Computed values

r2SCAN+rVV10 run on one Ni atom on a substrate-free 1T-PtS2 single layer with an isolated S vacancy in the upper atomic plane of S, adsorbed from above, 47-atom sheet supercell finished: E_HOMO − E_vac (atom side) = -6.38 eV, LUMO level, with the atom-side vacuum level as zero = -4.61 eV
HSE06+rVV10 on r2SCAN+rVV10 geometries run on single strontium adatom on suspended monolayer SnS2 (1T polytype) without defects, adsorbed state, 48-atom supercell of the sheet finished: E_HOMO − E_vac (atom side) = -4.94 eV, LUMO level, with the atom-side vacuum level as zero = -3.79 eV
HSE06+rVV10 on r2SCAN+rVV10 geometries run on one Li atom on a free-standing 1H-MoS2 sheet with a MoS3 vacancy complex cut from the top side, three S neighbours of the missing Mo being absent, adsorbed from above, 77-atom sheet supercell finished: E_HOMO − E_vac (atom side) = -5.36 eV, LUMO level, with the atom-side vacuum level as zero = -4.47 eV
HSE06+rVV10 on r2SCAN+rVV10 geometries run on one Ga atom on free-standing monolayer 1H-MoS2 with two neighbouring S vacancies in the upper face, where it lands from above, in a periodic sheet of 79 atoms finished: E_HOMO − E_vac (atom side) = -5.72 eV, LUMO level, with the atom-side vacuum level as zero = -4.74 eV
r2SCAN+rVV10 run on one Pb atom on free-standing monolayer 1H-WS2 with one W vacancy, where it lands, in a periodic sheet of 80 atoms finished: E_HOMO − E_vac (atom side) = -5.00 eV, LUMO level, with the atom-side vacuum level as zero = -4.70 eV
r2SCAN+rVV10 run on one Co adatom on freestanding perfect 1H-WSe2 monolayer with the in-plane lattice expanded by 2% biaxially, adsorbed state, 81-atom supercell of the sheet finished: E_HOMO − E_vac (atom side) = -4.48 eV, LUMO level, with the atom-side vacuum level as zero = -3.85 eV
r2SCAN+rVV10 run on one Mn atom on free-standing monolayer h-BN with a four-atom hole (one N and its three neighbours) whose 6 rim atoms each carry one H, where it lands, in a periodic sheet of 74 atoms finished: E_HOMO − E_vac (atom side) = -4.60 eV, LUMO level, with the atom-side vacuum level as zero = -2.87 eV
r2SCAN+rVV10 run on one Ti atom on free-standing monolayer 1H-MoS2 with Re in place of one Mo, where it lands, in a periodic sheet of 81 atoms finished: E_HOMO − E_vac (atom side) = -4.74 eV, LUMO level, with the atom-side vacuum level as zero = -4.16 eV
r2SCAN+rVV10 run on one Ni atom on a free-standing 1H-WS2 sheet with a WS3 vacancy complex cut from the top side, three S neighbours of the missing W being absent, adsorbed from above, 77-atom sheet supercell finished: E_HOMO − E_vac (atom side) = -5.56 eV, LUMO level, with the atom-side vacuum level as zero = -5.13 eV
HSE06+rVV10 on r2SCAN+rVV10 geometries run on single Ta atom on freestanding pristine monolayer 1H-MoS2, adsorbed state, 81-atom supercell of the sheet finished: E_HOMO − E_vac (atom side) = -5.21 eV, LUMO level, with the atom-side vacuum level as zero = -4.13 eV
r2SCAN+rVV10 run on free-standing monolayer 1H-MoS2 with one Re_Mo substitutional defect and one adsorbed Zn atom, adsorbed state, 81-atom supercell of the sheet (remark: the spin state depends on the k-mesh) finished: E_HOMO − E_vac (atom side) = -4.59 eV, LUMO level, with the atom-side vacuum level as zero = -4.41 eV
HSE06+rVV10 on r2SCAN+rVV10 geometries run on one Mo atom on a free-standing octahedral (1T) PtSe2 monolayer missing one Se atom from the upper face and a nearest Se atom from the lower face, adsorbed state, 46-atom supercell of the sheet finished: E_HOMO − E_vac (atom side) = -5.78 eV, LUMO level, with the atom-side vacuum level as zero = -4.56 eV
HSE06+rVV10 on r2SCAN+rVV10 geometries run on one Cu atom on a free-standing octahedral (1T) HfS2 monolayer missing one S atom from the upper face and a nearest S atom from the lower face, adsorbed state, 46-atom supercell of the sheet finished: E_HOMO − E_vac (atom side) = -5.05 eV, LUMO level, with the atom-side vacuum level as zero = -4.77 eV
r2SCAN+rVV10 run on free-standing pristine monolayer GaSe finished: HOMO level (vacuum level = 0) = -6.15 eV, LUMO energy relative to the vacuum level = -3.47 eV
r2SCAN+rVV10 run on single titanium adatom on suspended monolayer HfS2 (1T polytype) without defects, adsorbed state, 48-atom supercell of the sheet finished: E_HOMO − E_vac (atom side) = -4.75 eV, LUMO level, with the atom-side vacuum level as zero = -4.60 eV
HSE06+rVV10 on r2SCAN+rVV10 geometries run on individual Nb atom on a free-standing 1H-MoS2 membrane with a single-atom Mo vacancy, adsorbed state, 80-atom supercell of the sheet finished: E_HOMO − E_vac (atom side) = -6.38 eV, LUMO level, with the atom-side vacuum level as zero = -6.00 eV